Simulation summary

PET-MAD, anharmonic (SCPH), on a structure that the potential relaxed and DFT didn't run on AgPbSbSe₃ (P3m1), temperature: 600 finished: lowest static mode wavenumber in the superlattice at 600 K from SCPH using a machine-learned force field = -24 cm^-1, static frequency of the softest cell-doubling mode at 600 K (SCPH, machine-learned potential) = -24 cm^-1, static frequency of the lowest-lying zone-centre optic mode at 600 K by SCPH with a machine-learning interatomic potential = 37 cm^-1, lowest static optical phonon frequency at Γ, if that mode is polar (SCPH, ML potential, 600 K) = 37 cm^-1, anharmonicity score σ^A with quantum zero-point fluctuations at 600 K from SCPH using an MLIP = 0.58, mean atomic volume at 600 K by SCPH with a machine-learned force field (MLFF) = 26.97 Å³/atom